According to B2GP-PLYP-D3(BJ)//ωB97X-D3(BJ), the gas-phase dissociative electron attachment e⁻ + ZrCl3(NHtBu) → ZrCl3 + NHtBu⁻ (remark: not checked against measurements) has a thermochemical threshold at 0 K of 3.58 eV. According to PBE0-D3(BJ)//ωB97X-D3(BJ), dissociative electron attachment to gas-phase SnCl4(PH3) yielding Cl⁻ and SnCl3(PH3) (remark: not checked against measurements) has a thermochemical threshold at 0 K of -0.16 eV.